First-principles data

Co5Se8 (F-43m, cubic) was studied in r2SCAN, where its DOS near EF (about ±0.4 eV) equals 0.562 states/eV per atom.
As incorporated on the S sublattice in CoRh2S4 (Fd-3m, cubic) (6.25% As substitution) was studied in PBEsol, where its DOS near EF (about ±0.4 eV) equals 0.537 states/eV per atom.
C incorporated on the P sublattice (site 1 of 2) in MgPtP (Pmc21, orthorhombic) (1-in-8 replacement) was studied in PBEsol, where its DOS near EF (about ±0.4 eV) equals 0.236 states/eV per atom.
Within OFR2, Nb3W (R-3m) is found to have a DOS near EF (about ±0.4 eV) of 1.151 states/eV per atom.
Ti substituting for Sb in CuSbF6 (Fm-3m) (1 in 4) was studied in PBEsol, where its DOS near EF (about ±0.4 eV) equals 0.304 states/eV per atom, its DOS spin polarization near EF equals -56.71 %, its net magnetic moment of the simulation cell (spin only) equals 1 Bohr magnetons and its largest atomic spin magnetic moment equals 0.278 Bohr magnetons.
Al substituting for Co in CoAu2AgIn (P3m1) (1 in 6) was studied in HSE06, where its DOS near EF (about ±0.4 eV) equals 0.299 states/eV per atom, its DOS spin polarization near EF equals -7.17 % and its largest atomic spin magnetic moment equals 2.042 Bohr magnetons.
Within LDA, a neutral Sn-site vacancy in La3CoAl3Sn2 (P31m, trigonal) (supercell of 27 atoms) is found to have a DOS near EF (about ±0.4 eV) of 0.647 states/eV per atom.
Within optB88-vdW, Ga substituting for B in PtB (R-3m) (1 in 14) is found to have a DOS near EF (about ±0.4 eV) of 0.293 states/eV per atom.
Within PBEsol, a neutral Zr-site vacancy (site 1 of 3) in Zr5Ge3 (Fmmm, orthorhombic) (supercell of 32 atoms) is found to have a DOS near EF (about ±0.4 eV) of 0.860 states/eV per atom.
Within r2SCAN+rVV10, CrPd5Te (P4/mmm) (remark: not the ground state) is found to have a DOS near EF (about ±0.4 eV) of 0.763 states/eV per atom, a DOS spin polarization near EF of 61.80 % and a largest atomic spin magnetic moment of 3.673 Bohr magnetons.
Nb incorporated on the Al sublattice (site 1 of 2) in D022 tantalum trialuminide (I4/mmm, tetragonal) (1-in-27 replacement) was studied in PBEsol, where its DOS near EF (about ±0.4 eV) equals 0.283 states/eV per atom.
Within r2SCAN+SOC, Nb incorporated on the Zr sublattice in Sc3ZrSn2N2 (P3m1, trigonal) (1-in-4 replacement) is found to have a DOS near EF (about ±0.4 eV) of 0.368 states/eV per atom.
Within r2SCAN+D3(BJ), Mg14CuAl (P-6m2) is found to have a DOS near EF (about ±0.4 eV) of 0.321 states/eV per atom.
A neutral Rh-site vacancy (site 3 of 3) in Rh5Pt2 (I4/mmm, tetragonal) (supercell of 35 atoms) was studied in HSE12s, where its DOS near EF (about ±0.4 eV) equals 0.946 states/eV per atom.
Cd incorporated on the Zn sublattice (site 3 of 3) in Zn7Al (P-6m2, hexagonal) (1-in-21 replacement) was studied in r2SCAN, where its DOS near EF (about ±0.4 eV) equals 0.205 states/eV per atom.
Within r2SCAN+rVV10, MoP (molybdenum phosphide) (P3m1, trigonal) is found to have a DOS near EF (about ±0.4 eV) of 0.388 states/eV per atom.
Within PBEsol, Sc4SbTeS2 (P2/m, monoclinic) is found to have a DOS near EF (about ±0.4 eV) of 0.462 states/eV per atom, a VRH shear modulus G of 52.92 GPa, a VRH-averaged elastic modulus E of 132.2 GPa, an ω_max(Γ) of the simulation cell of 341.9 cm^-1, a VRH Poisson's ratio of 0.250 and a vL (polycrystal) of 5.622 km/s.
Within PBEsol, Zn incorporated on the In sublattice in Ca5Cu2In (Fmmm, orthorhombic) (1-in-4 replacement) is found to have a DOS near EF (about ±0.4 eV) of 0.692 states/eV per atom.
Within HSE06+D3(BJ), Hf4ZrSe5Te5 (P3m1, trigonal) is found to have a DOS near EF (about ±0.4 eV) of 0.149 states/eV per atom.
Within HSE06, a neutral Ba interstitial in Ba2PdAu6Si (R-3m) (30-atom cell) is found to have a DOS near EF (about ±0.4 eV) of 0.344 states/eV per atom.
CuSn2SeS3 (R-3m, rhombohedral) was studied in PBEsol, where its DOS near EF (about ±0.4 eV) equals 0.358 states/eV per atom.
Sr3Pd4Sb4 (Immm) was studied in r2SCAN, where its DOS near EF (about ±0.4 eV) equals 0.444 states/eV per atom.
Within r2SCAN, a neutral Fe interstitial in ThFe2Si2 (I4/mmm) (25-atom cell) is found to have a DOS near EF (about ±0.4 eV) of 0.619 states/eV per atom.
TaNbCAs (P-6m2, hexagonal) was studied in r2SCAN+rVV10, where its DOS near EF (about ±0.4 eV) equals 0.320 states/eV per atom.